Within ωB97X-D3(BJ), the gas-phase oxidative addition of H2 to Pt(CH3)2(CO)2 to form PtH2(CH3)2(CO)2 is found to have a partial charge on the product's platinum atom (Hirshfeld scheme) of 0.35 e.